Simulation summary

[rev-vdW-DF2] reaction Ir(C2H4)2(Cp)* → Ir(C2H4)(Cp)* + C2H4* on Ir(111) precovered with 5.6 CO per nm², in-plane cell area 1.61 nm² (remark: DFT didn't follow the whole path): transition-state Ir–C bond length for the bond being broken = 3.18 Å, imaginary frequency of the transition state (magnitude, rigid slab) = 56 cm-1, transition-state net Bader charge of the adsorbate = 0.42 e, E_ZPE(TS) − E_ZPE(IS) = -0.04 eV